| formula | symmetry | method | remark | ΔH_f [eV per atom] |
|---|---|---|---|---|
| rhombohedral Pb3Sn2Se2Te3 | R3m | PET-OMAD-S (machine-learned potential) | - | -0.40 |
| Sr2LaFeO6 | Fm-3m | LAK | not the ground state | -2.63 |
| tetragonal Sc3Rh2Ag | P4/mmm | MACE-MPA-0 (machine-learned potential) | - | -0.77 |
| trigonal HfPt2Se3Te3 | P3m1 | r²SCAN | doubtful: it includes the strain energy of another functional's geometry | -0.60 |
| rhombohedral CaYSe2 | R-3m | r²SCAN | - | -2.16 |
| CdHg4SSeTe3 | Cm | GGA-PBEsol | - | -0.23 |
| rhombohedral ordered CdS0.8Se0.2 | R3m | GGA-PBEsol | - | -0.62 |
| trigonal Hg2PbSSe2 | P3m1 | GGA-PBEsol | - | -0.21 |
| monoclinic Zn3AsBrCl2 | Pm | r²SCAN | - | -0.91 |
| LaYMn2Co2P4 | C222 | SCAN | doubtful: it includes the strain energy of another functional's geometry | -0.95 |
| tetragonal Sr3Zn | P4/mmm | PET-OMAD-S (machine-learned potential) | - | -0.07 |
| monoclinic Rb2MgZnSTe2 | Cm | GGA-PBEsol | - | -0.96 |